formula, space group, system, method, remark, quadrupolar coupling constant χ of oxygen-17 [MHz], net unpaired spin inside the atomic Voronoi polyhedron [electrons]
o-HfO₂, Pca2₁, "complex formed by O-site F and O-site N, charge +1, spin 1/2, on the O site with 3 Hf at a mean 2.10 Å and the O site with 3 Hf at a mean 2.10 Å, about C1 symmetry, nucleus: O with 3 Hf at 2.03 to 2.17 Å, 2.63 Å from the atom with the most spin", r2SCAN on HSE06 geometries, the electron may be partly the host's own, 1.71, 0.051